Calculated properties

When a Mo adatom on Al(100) is calculated with r2SCAN+rVV10 (remark: the adatom is metastable, as it's lower once it enters or rearranges the surface; functionals disagree on its spin), the shortest adatom–Al bond length at the global-minimum site is 2.52 angstrom, the height above the topmost atom of the clean surface at the most stable adsorption site is 1.17 angstrom and the size of the adatom's Hirshfeld spin moment at its lowest-energy binding site is 1.92 Bohr magnetons.